Calculated properties

At the an optimally tuned hybrid with spin-orbit coupling level, Ge3AsP2 in C2/m, monoclinic shows a theoretical energy band gap of 0.79 eV.